Simulation summary

amorphous InGaZnO4 with an areal OH density of 6.9 groups/nm², reaction O-H* + O-ZrCl3* → (O)2ZrCl2* + HCl (later ligand exchange; following O-H* + ZrCl4 → O-ZrCl3* + HCl; the grafted Zr is bonded to one O and one OH of the surface), 1.16 nm² cell; ωB97M-V//r2SCAN+rVV10 (remark: r2SCAN+rVV10 missed its lab check on barriers; a higher saddle may lie on the way; a lower path may exist; no saddle was found; one patch of a glass that a learned potential made); activation barrier: 1.43 eV